DFT results

Compound	Symmetry	Functional	Enthalpy of formation [eV/atom]
Ta2NbC3	I4/mmm	DFT (PBE)	-0.6
SrNa	Pm-3m	PET-OMat-S (machine-learned potential)	0.0
WSi2Ru	Fm-3m	PET-OMAD-S (machine-learned potential)	-0.3
V3CdN	Pm-3m	DFT (PBEsol)	-0.5